Computed values

tetragonal niobium arsenide (100) [No. 109], 5.2-Å-thick slab by rev-vdW-DF2 → work function 4.78 eV